Calculations on the reaction H* + H* → H2(g) (recombinative desorption) with one atom from each of two neighbouring top atoms that aren't dimerised (GeH-H and GeH-H) on H-covered Si(001)-2×1, with its top three layers of Ge (surface supercell of 2.36 nm²) with rev-vdW-DF2//r²SCAN+rVV10 (remark: r2SCAN+rVV10 missed its lab check on barriers; a lower path may exist) yield an activation energy of 1.98 eV and an E$_{a}$,rev (from adsorbed products) of 2.16 eV.
With ωB97M-V//r²SCAN+rVV10, we obtain for the reaction C6H11O* + H2 → C6H12O + H* at a full inhibitor layer of 3-hexyne (bound by hexyne + H* → C6H11*; 3.0 per nm²) on hydroxylated monoclinic ZrO2(-111), with 4.5 bridging OH per nm² (1.33 nm² cell) (remark: r2SCAN+rVV10 missed its lab check on layers' densities and losses; a higher saddle may lie on the way) a ΔE‡ (from the adsorbed state) of 1.47 eV and a ΔE$_{TS}$ (vs. separated reactants) of 1.38 eV.
With rev-vdW-DF2//r²SCAN+rVV10, we obtain for the etch step (*O)3SiF + CHF3(g) → (*O)2SiF2 + *OCHF2 (CHF3 breaking the Si-O back bond) on α-cristobalite SiO2(101) with 4.9 F per nm² (1.63 nm² cell) (remark: r2SCAN+rVV10 missed its lab check on barriers) an intrinsic activation barrier (referenced to the adsorbed reactants) of 2.68 eV, a transition state energy E$_{TS}$ referenced to the free reactants of 2.48 eV, a reverse barrier of 1.90 eV and an effective activation energy E$_{a}$,eff (greatest rise from any state to any later state) of 2.68 eV.
Calculations on the reaction SiH2CH3* → SiH2* + CH3* (decomposition of an adsorbed fragment; the group's CH3 moves to a surface Si atom that is bonded to its site, and its Si atom bonds to a surface Si atom that is bonded to its site) at neighbouring atoms of two dimers in one row (Si-SiH2CH3 and Si-H) on otherwise adsorbate-free Si(001)-(2×1) (surface supercell of 2.36 nm²) with HSE06-D3(BJ)//r²SCAN+rVV10 (remark: r2SCAN+rVV10 missed its lab check on barriers; a bare dimer is flat rather than buckled in some state) yield an activation energy of 1.13 eV and a reverse barrier of 1.33 eV.
With rev-vdW-DF2//r²SCAN+rVV10, we obtain for the reaction C5H14NSi* + NH3 → SiMe3(NMe2) + NH2* at a full inhibitor layer of (dimethylamino)trimethylsilane (bound by SiMe3(NMe2) → SiC5H14N* + ½ H2; 1.9 per nm²) on bare ruthenium(0001) (supercell area of 1.57 nm²) (remark: r2SCAN+rVV10 missed its lab check on layers' densities and losses) a ΔE‡ (from the adsorbed state) of 1.51 eV, a ΔE$_{TS}$ (vs. separated reactants) of 0.84 eV, a reaction energy from the separated reactants to the adsorbed products of -0.39 eV, a ΔE$_{r}$ for non-interacting reactants going to non-interacting products of 0.37 eV and a product desorption energy of 0.77 eV.
With rev-vdW-DF2//r²SCAN+rVV10, we obtain for the reaction NMe3 → C3H9N* (in which the surface's N-Si bond parts; NMe3 = trimethylamine) on amorphous Si$_{3}$N$_{4}$, surface groups: 4.3 NH$_{2}$/nm² + 4.3 NH/nm² (supercell area of 1.16 nm²) (remark: r2SCAN+rVV10 missed its lab check on barriers; its edge-sharing tetrahedra may be unusually reactive; one patch of a glass that a learned potential made; the slab has a lower form) a ΔE‡ (from the adsorbed state) of 1.25 eV and a ΔE$_{TS}$ (vs. separated reactants) of 0.73 eV.
With optB88-vdW//r²SCAN+rVV10, we obtain for the reaction Mo(cht)(CO)3 → Mo(cht)(CO)2* + CO* (Mo(cht)(CO)3 = tricarbonyl(cycloheptatriene)molybdenum) on bare molybdenum(110) (supercell area of 1.12 nm²) (remark: r2SCAN+rVV10 missed its lab check on barriers; a higher saddle may lie on the way; the adsorbed molecule has a nearly broken bond) a ΔE‡ (from the adsorbed state) of 0.30 eV.
Calculations on the etch step (*Ge)2(*GeH)GeH + HBr(g) → (*Ge)2(*GeH)GeBr + H2(g) (HBr replacing H) on hydrogen-passivated Ge(100)-2×1 surface with one hydrogen atom on each dimer atom (in-plane cell area of 1.28 nm²) with rev-vdW-DF2//r²SCAN+rVV10 (remark: r2SCAN+rVV10 missed its lab check on barriers; a lower path may exist) yield an intrinsic activation barrier (referenced to the adsorbed reactants) of 0.91 eV, a transition state energy E$_{TS}$ referenced to the free reactants of 0.70 eV, an E$_{a}$,rev (from adsorbed products) of 1.67 eV and an overall reaction barrier, taken as the greatest climb from any state to a later one on the energy profile including desorption of 0.91 eV.
With optB88-vdW//r²SCAN+rVV10, we obtain for the reaction C11H19O2* + H* → Hthd at a full inhibitor layer of 2,2,6,6-tetramethyl-3,5-heptanedione (enol) (bound by Hthd + OH* → C11H19O2* + H2O; 1.8 per nm²) on amorphous Al$_{2}$O$_{3}$ with 7.2 OH per 100 Å² of surface (supercell area of 1.11 nm²) (remark: r2SCAN+rVV10 missed its lab check on layers' densities and losses; crowded by its periodic images; one patch of a glass that a learned potential made; the slab has a lower form) an activation barrier of 1.36 eV.
With rev-vdW-DF2 on r²SCAN+rVV10 geometries, we obtain for the reaction Ti-O + H2O → Ti-OH + H-O of one molecule with one Ti-O bond in TiSi$_{2}$O$_{6}$ in the amorphous state (for cleavage of one typical Ti–O bond of length 1.81 Å, Ti center bound to 4 O, departing O bound to 1 Si and 1 Ti, Ti–O–Si angle 155°) (remark: barely checked against measurements; a learned potential made the glass; other bonds change too; probably about 0.2 eV too low, to judge by coupled cluster on molecules; the search is unsure in glasses with a metal; the attacked bond doesn't fully break) a barrier height from the molecule's lowest-energy configuration adjacent to the bond of 0.80 eV.
With RPBE//r²SCAN+rVV10, we obtain for the reaction RuCp2 → C10H9Ru* + H* (by C-H scission; RuCp2 = bis(cyclopentadienyl)ruthenium) on bare tungsten(110) (supercell area of 1.13 nm²) (remark: r2SCAN+rVV10 missed its lab check on barriers; crowded by its periodic images; the adsorbed molecule has a nearly broken bond) a ΔE‡ (from the adsorbed state) of -0.09 eV.
With rev-vdW-DF2//r²SCAN+rVV10, we obtain for the reaction SiCl2(g) + CH3* → CH2(SiHCl2)* (insertion in a surface bond) at a surface Si atom on 4H-SiC(0001), otherwise H-terminated (co-adsorbed H on an adjacent Si, slab supercell with 0.98 nm² surface area per side) (remark: not checked against measurements) a transition-state energy relative to the adsorbed state of 1.98 eV, a relative energy of the transition state (zero = separated reactants) of 1.63 eV, a reverse barrier of 2.94 eV and a ΔE‡_overall, largest rise from any state to a subsequent one of 1.98 eV.
With rev-vdW-DF2//r²SCAN+rVV10, we obtain for the reaction C6H11* + H2 → C6H12 + H* at a full inhibitor layer of 3-hexyne (bound by hexyne + H* → C6H11*; 2.8 per nm²) on Cu$_{2}$O(100) with a bridging OH density of 5.6 nm⁻², as a model of the native oxide on Cu (supercell area of 1.43 nm²) (remark: r2SCAN+rVV10 missed its lab check on layers' densities and losses; a spin crossing wasn't calculated) a ΔE‡ (from the adsorbed state) of 1.90 eV and a ΔE$_{TS}$ (vs. separated reactants) of 1.86 eV.
Calculations on the etch step *Al + *NH2 + HF(g) → *Al-F + NH3(g) (HF turning NH2 into NH3) on NH$_{2}$/H-terminated AlN(10-10) (one NH$_{2}$ per surface Al, one H per surface N) (in-plane cell area of 0.93 nm²) with RPBE//r²SCAN+rVV10 (remark: not checked against measurements; a higher saddle may lie on the way; the saddle covers only a later part of the step) yield an E$_{act}$ (measured from the beginning of the reaction pathway) of 0.64 eV and a transition state energy E$_{TS}$ referenced to the free reactants of -0.04 eV.
Calculations on the etch step HF(g) → F (on 1 Ga) + H (on 1 As) (HF splitting its H-F bond, starting over Ga and As) on adsorbate-free GaAs(110) (in-plane cell area of 1.35 nm²) with r²SCAN+rVV10 (remark: not checked against measurements) yield an intrinsic activation barrier (referenced to the adsorbed reactants) of 0.33 eV, a transition state energy E$_{TS}$ referenced to the free reactants of -0.25 eV and a reverse barrier of 0.44 eV.
Calculations on the reaction Hhfac → C5HF6O2* + H* (by C-H scission; Hhfac = hexafluoroacetylacetone (enol)) on bare copper(111) (supercell area of 0.88 nm²) with r²SCAN+rVV10 (remark: this method missed its lab check on barriers) yield a ΔE‡ (from the adsorbed state) of 1.59 eV and a ΔE$_{TS}$ (vs. separated reactants) of 0.76 eV.
With rev-vdW-DF2//r²SCAN+rVV10, we obtain for the reaction Cl* + H* → HCl(g) (recombinative desorption) at an adatom and the nearest rest atom (N-H and Ga-Cl) on otherwise H-covered GaN(0001)-(2×2) N-adatom surface (surface supercell of 1.05 nm²) (remark: r2SCAN+rVV10 missed its lab check on barriers; no saddle was found) an activation energy of 4.23 eV.
With RPBE//r²SCAN+rVV10, we obtain for the ligand transfer F* + Sn(acac)2 → acac* + SnF(acac), which hands acac to a top Hf atom (originally bonded to 5 F and 3 O) on m-HfO$_{2}$(-111) fluorinated to 18.3 F per nm² (cell area 1.31 nm²) (remark: r2SCAN+rVV10 missed its lab check on barriers; a lower path may exist; crowded by its periodic images; the starting site has a lower form; the surface is metastable, as it has a lower form) a ΔE‡ relative to the adsorbed state of 0.60 eV, an apparent activation barrier relative to the separated reactants of 1.11 eV and a reverse activation barrier relative to the adsorbed products of 1.93 eV.